Computed values

crystal  system  theory  remark  mean O 1s binding energy shift in the initial-state approximation, relative to the same atoms without the defect [eV]
reduced-density amorphous InGaZnO4 (ρ = 5.24 g cm⁻³)  9 O atoms (those within 4 Å of the defect) at interstitial H (charge -1; as H on metal; nearest metals In at 1.7 Å, Ga at 3.1 Å, Ga at 3.5 Å, Zn at 3.7 Å and Ga at 3.7 Å)  r²SCAN  not checked against measurements; a learned potential made the glass; usually not the lowest form at this charge; without the cell's charged background, about 0.2 eV higher per unit of positive charge  -0.14